DFT results

When HfNiSi2 [P4/nmm] is calculated with DFT-HSE06, the density of states N(E) averaged over approximately EF ± 0.4 eV is 0.437 states/eV per atom.
We ran r2SCAN+SOC on Br substituting for O (site 1 of 3) in Sr2Cu3O5 [Cmmm] (20% Br) and found that its density of states N(E) averaged over approximately EF ± 0.4 eV is 0.163 states/eV per atom.
When substitutional Sc on the Sr site (Sc_Sr) in Sr₂RuRhO₆ [R-3] (on 1 of 6 sublattice sites) is calculated with DFT-PBEsol, the density of states N(E) averaged over approximately EF ± 0.4 eV is 0.405 states/eV per atom, the spin polarization near EF is -34.36 %, the net μ_spin per cell is 7.956 Bohr magnetons and the highest spin moment of any atom is 1.329 Bohr magnetons.
When a neutral Ga-on-Rh antisite (Ga_Rh) (next to 2 Ga, 2 Pt and 8 Rh) in Rh₆PtGa [C2/m] (supercell of 32 atoms) is calculated with vdW-DF3-opt2, the density of states N(E) averaged over approximately EF ± 0.4 eV is 1.160 states/eV per atom.
When 1T-SiTe₂ [P-3m1] is calculated with HSE06+D3(BJ) (remark: doubtful), the density of states N(E) averaged over approximately EF ± 0.4 eV is 0.293 states/eV per atom.
When a neutral Zn vacancy defect (Vac_Zn) (next to 6 Al and 3 Mg) in MgZnAl [P31m] (supercell of 27 atoms) is calculated with LAK, the density of states N(E) averaged over approximately EF ± 0.4 eV is 0.335 states/eV per atom.
We ran DFT-HSE06 on a neutral Zn vacancy defect (Vac_Zn) in Sc₄Rh₂CuZn [R-3m] (supercell of 32 atoms) and found that its density of states N(E) averaged over approximately EF ± 0.4 eV is 0.530 states/eV per atom.
When HfOsAs [P31m] is calculated with DFT-HSE06, the density of states N(E) averaged over approximately EF ± 0.4 eV is 0.368 states/eV per atom.